Calculated properties

* bare Mo(110) slab, reaction ZnEt2 → C4H9Zn* + H* (by C-H scission; ZnEt2 = diethylzinc) at a full inhibitor layer of (dimethylamino)trimethylsilane (bound by SiMe3(NMe2) → SiC5H14N* + ½ H2; 2.0 per nm²), lateral cell area 1.54 nm², under 10 Pa of gas: transition-state theory on r2SCAN+rVV10 (remark: not checked against measurements; an unconfirmed saddle; other bonds change too; the inhibitors move aside, over an unknown barrier; with estimated vibrations) log10 of the reverse rate constant in s⁻¹ (250 °C) -7.5
* bare Ru(0001) slab, reaction Ru(chd)(CO)3 → Ru(chd)(CO)2* + CO* (Ru(chd)(CO)3 = tricarbonyl(1,3-cyclohexadiene)ruthenium) at a full inhibitor layer of butanethiol (bound by BuSH → C4H9S* + ½ H2; 5.7 per nm²), lateral cell area 1.57 nm², under 10 Pa of gas: transition-state theory on r2SCAN+rVV10 (remark: not checked against measurements; a spectator ligand has slipped on or left its metal; from a constrained structure, not a true saddle; the inhibitors move aside, over an unknown barrier; the top may be a constrained point on the way into the layer; with estimated vibrations) log10 of the reverse rate constant in s⁻¹ (250 °C) -8.2
* bare W(110), reaction Ru(EtCp)2 → C14H17Ru* + H* (by C-H scission; Ru(EtCp)2 = bis(ethylcyclopentadienyl)ruthenium) at a full inhibitor layer of (dimethylamino)trimethylsilane (bound by SiMe3(NMe2) → SiC5H14N* + ½ H2; 2.0 per nm²), less one molecule per cell,, 1.48 nm² cell, gas at 10 Pa: transition-state theory on r2SCAN+rVV10 (remark: not checked against measurements; other bonds change too; with estimated vibrations) log10 of the reverse rate constant in s⁻¹ (250 °C) 3.5, log10 of the reaction probability per collision (250 °C) 0.0
* bare Cu(111) slab, reaction CH3O3S* → CH3O2S* + O* at a full inhibitor layer of methanesulfonic acid (bound by MeSO3H → CH3SO3* + ½ H2; 5.4 per nm²), 1.48 nm² periodic slab model: transition-state theory on rev-vdW-DF2//r2SCAN+rVV10 (remark: r2SCAN+rVV10 missed its lab check on layers' densities and losses; other bonds change too; the products may lie far above their lowest places) log10 of the reverse rate constant in s⁻¹ (250 °C) 6.3
* a-Si3N4 with 4.3 NH2/nm² and 4.3 NH/nm², reaction N-H* + Hf(OiPr)4 → N-Hf(OiPr)3* + iPrOH (Hf(OiPr)4 = tetraisopropoxohafnium) at a full inhibitor layer of acetic acid (bound by AcOH + NH2* → C2H3O2* + NH3; 4.3 per nm²), lateral cell area 1.16 nm², under 10 Pa of gas: transition-state theory on ωB97M-V//r2SCAN+rVV10 (remark: not checked against measurements; its edge-sharing tetrahedra may be unusually reactive; one patch of a glass that a learned potential made; the slab has a lower form; with estimated vibrations) log10 of the reverse rate constant in s⁻¹ (250 °C) 7.3, log10 of the reaction probability per collision (250 °C) -14.2
* bare TiN(100), reaction RuO4 → RuO3* + O* at a full inhibitor layer of butylphosphonic acid (bound by BuPO3H2 → PC4H10O3* + ½ H2; 5.6 per nm²), less one molecule per cell,, 1.78 nm² cell, gas at 10 Pa: transition-state theory on rev-vdW-DF2//r2SCAN+rVV10 (remark: not checked against measurements; a surface atom is drawn up, over an unknown barrier; from a constrained structure, not a true saddle; its electronic state is in doubt; with estimated vibrations) log10 of the reverse rate constant in s⁻¹ (250 °C) 6.0, log10 of the reaction probability per collision (250 °C) 0.0
* amorphous SiO2 surface bearing 4.1 OH groups per nm², reaction C4H10O3P* + H* → BuPO3H2 at a full inhibitor layer of butylphosphonic acid (bound by BuPO3H2 + OH* → PC4H10O3* + H2O; 3.4 per nm²), 1.45 nm² periodic slab model: transition-state theory on HSE06-D3(BJ)//r2SCAN+rVV10 (remark: r2SCAN+rVV10 missed its lab check on layers' densities and losses; one patch of a glass that a learned potential made; other bonds change too; the slab has a lower form) log10 of the reverse rate constant in s⁻¹ (250 °C) 0.2, Arrhenius activation energy of desorption of the gaseous product (250 °C) 2.78 eV, log10 of the rate constant of desorption of the gaseous product in s⁻¹ (250 °C) -6.4
* amorphous HfO2 surface bearing 6.7 OH groups per nm², reaction [C4H9S]* + MoCl5 → Cl* + [C4H9S]MoCl4 at a full inhibitor layer of butanethiol (bound by BuSH + OH* → C4H9S* + H2O; 3.3 per nm²), lateral cell area 1.19 nm², under 10 Pa of gas: transition-state theory on optB88-vdW//r2SCAN+rVV10 (remark: not checked against measurements; an unconfirmed saddle; in the adsorbed product the ligand only bridges to the surface; one patch of a glass that a learned potential made; with estimated vibrations) log10 of the reverse rate constant in s⁻¹ (400 °C) 8.4